First-principles data

Compound  System  Functional  Remark  Result
reduced-density amorphous InGaZnO4 (ρ = 4.75 g cm⁻³)  metal with a share of the trapped electrons at interstitial H (charge -1; with two electrons trapped on metals)  LAK on r2SCAN geometries  such values missed their lab check, which had only other elements; a learned potential made the glass; some sites may ionize in a larger cell; some sites include a lasting rearrangement of the glass; most sites are probably less stable than at charge +1  33-site mean of the magnitude of C_Q = eQV_zz/h for In-115 where the atom in question is In 312 MHz; lowest absolute value of C_Q(¹¹⁵In) across 33 sites occupied by indium 154 MHz; upper end of the range of ¹¹⁵In C_Q magnitudes at 33 indium sites 487 MHz; ¹¹⁵In NQCC (C_Q) magnitude scatter (1σ, N = 33 In sites) 83 MHz; ¹¹⁵In NMR quadrupolar coupling magnitude abs(C_Q), averaged over the 18 sites with 3 In–O bonds each 317 MHz
amorphous In-Ga-Zn oxide (In:Ga:Zn = 1:2:1)  metal atom (of those within 4 Å) whose 1s level changes most at an O vacancy (charge +2)  LAK on r2SCAN geometries  such values missed their lab check, which had only other elements; a learned potential made the glass; some sites aren't minima in HSE06; some sites include a lasting rearrangement of the glass  6-site mean of the magnitude of C_Q = eQV_zz/h for In-115 where the atom in question is In 227 MHz; lowest absolute value of C_Q(¹¹⁵In) across 6 sites occupied by indium 154 MHz; upper end of the range of ¹¹⁵In C_Q magnitudes at 6 indium sites 308 MHz; ¹¹⁵In NQCC (C_Q) magnitude scatter (1σ, N = 6 In sites) 64 MHz
a-In-Ga-O (cation ratio In:Ga = 1:5)  metal with a share of the trapped electrons at an O vacancy (charge 0)  LAK on r2SCAN geometries  such values missed their lab check, which had only other elements; a learned potential made the glass; some sites include a lasting rearrangement of the glass  11-site mean of the magnitude of C_Q = eQV_zz/h for In-115 where the atom in question is In 300 MHz; lowest absolute value of C_Q(¹¹⁵In) across 11 sites occupied by indium 199 MHz; upper end of the range of ¹¹⁵In C_Q magnitudes at 11 indium sites 404 MHz; ¹¹⁵In NQCC (C_Q) magnitude scatter (1σ, N = 11 In sites) 66 MHz; ¹¹⁵In NMR quadrupolar coupling magnitude abs(C_Q), averaged over the 7 sites with 4 In–O bonds each 300 MHz; ¹¹⁵In NMR quadrupolar coupling magnitude abs(C_Q), averaged over the 3 sites with 5 In–O bonds each 296 MHz
amorphous In-Ga-Zn-O (In:Ga:Zn = 3:2:1)  nearest metal to an H on metal at interstitial H (charge -1)  HSE06 on r2SCAN geometries  such values missed their lab check, which had only other elements; a learned potential made the glass; some sites aren't minima in HSE06; some sites include a lasting rearrangement of the glass; most sites probably have a lower form  16-site mean of the magnitude of C_Q = eQV_zz/h for In-115 where the atom in question is In 292 MHz; lowest absolute value of C_Q(¹¹⁵In) across 16 sites occupied by indium 181 MHz; upper end of the range of ¹¹⁵In C_Q magnitudes at 16 indium sites 496 MHz; ¹¹⁵In NQCC (C_Q) magnitude scatter (1σ, N = 16 In sites) 103 MHz; magnitude of the ¹¹⁵In quadrupole coupling constant C_Q (e²qQ/h), mean of 5 sites bonded to 4 O and 1 H 326 MHz; magnitude of the ¹¹⁵In quadrupole coupling constant C_Q (e²qQ/h), mean of 10 sites bonded to 5 O and 1 H 286 MHz